DFT results

formula, case, method, remark, "average formation energy ΔE_form per adsorbed species at 8.9 adsorbates/nm², with gaseous CH₄, H₂O and H₂ as references [eV]", "average formation energy ΔE_form per adsorbed species at 9.7 adsorbates/nm², with gaseous CH₄, H₂O and H₂ as references [eV]"
an adlayer of CH3O on Al/Cu-terminated η2-CuAl(001) (axes b < c < a), 1.23 nm² cell, r2SCAN+rVV10//rev-vdW-DF2, "not checked against measurements; the surface itself rearranges; may be far too high, as forms that rebuild the surface were set aside", -0.10, 0.07